Simulation summary

Crystal	Space group	Case	Method	Result
tetragonal YC2	I4/mmm	+3.6% shear strain between [100] and [001]	r2SCAN	density of states N(E) averaged over approximately E_F ± 0.2 eV 0.246 states/eV per atom; average Fermi velocity 9.520 10⁵ m/s; energy difference ΔE with respect to the unstrained lattice 0.705 meV/atom; σ_shear 0.440 GPa
monoclinic Ta2NiAs	P21/m	-	PBEsol	density of states N(E) averaged over approximately E_F ± 0.2 eV 0.516 states/eV per atom